Calculated properties

cubic BaO(100)/orthorhombic SrH2(001) stack
functional: r2SCAN+rVV10
interface separation energy: 0.748 J/m^2
minimum distance across the interface d_min: 2.47 Å
interfacial dipole shift: -0.900 eV

cubic SiC2N4(100)/cubic BeS(100) stack, coincidence cell 2
functional: r2SCAN+rVV10
interface separation energy: 1.67 J/m^2
minimum distance across the interface d_min: 1.68 Å
interfacial dipole shift: 0.0997 eV

polar orthorhombic ZrO2(100)/tetragonal BaS3(001) stack
functional: r2SCAN+rVV10
interface separation energy: 0.540 J/m^2
minimum distance across the interface d_min: 2.75 Å
interfacial dipole shift: 0.0558 eV

D0a Cu3Al(100)/cubic PrH2(111) stack
functional: r2SCAN+rVV10
interface separation energy: 1.92 J/m^2
minimum distance across the interface d_min: 1.76 Å
ΔΦ (Cu3Al relative to PrH2): 2.06 eV

cubic Fe(110)/rhombohedral KNdTe2(0001) stack
functional: r2SCAN+rVV10
remark: this method failed a lab check: work of separation
interface separation energy: 0.379 J/m^2

InSe(0001) [P-6m2]/hexagonal MoTe2(0001) stack, coincidence cell 2
functional: r2SCAN+rVV10
interface separation energy: 0.246 J/m^2
minimum distance across the interface d_min: 3.68 Å
interfacial dipole shift: 0.0858 eV

hexagonal MoS2(0001)/trigonal ZrSe2(0001) stack
functional: r2SCAN+rVV10
interface separation energy: 0.279 J/m^2
minimum distance across the interface d_min: 3.35 Å
interfacial dipole shift: -0.0258 eV

I-42d CuAlSe2(110) on F-43m ZnSe(110)
functional: r2SCAN+rVV10
interface separation energy: 1.11 J/m^2
minimum distance across the interface d_min: 2.39 Å
interfacial dipole shift: 0.222 eV

cubic BaF2(110)/rhombohedral CuGaO2(01-12) stack
functional: r2SCAN+rVV10
interface separation energy: 0.815 J/m^2
minimum distance across the interface d_min: 1.93 Å
interfacial dipole shift: -1.11 eV

orthorhombic Y3Ge4(001)/cubic HfRu(110) stack
functional: r2SCAN+rVV10
interface separation energy: 2.99 J/m^2
minimum distance across the interface d_min: 2.55 Å
ΔΦ (Y3Ge4 relative to HfRu): -0.472 eV

Mo(110) on Y2O3(110) (bixbyite structure)
functional: r2SCAN+rVV10
remark: this method failed a lab check: a work of adhesion's change between two substrates
work of interfacial separation per unit area: 1.47 J/m^2
work of adhesion (capped at twice the metal surface energy): 1.47 J/m^2
contact angle: 124 °

body-centered cubic Na(110)/orthorhombic Cr3C2(001) stack, coincidence cell 2
functional: r2SCAN+rVV10
interface separation energy: 1.39 J/m^2
minimum distance across the interface d_min: 2.80 Å
ΔΦ (Na relative to Cr3C2): -1.85 eV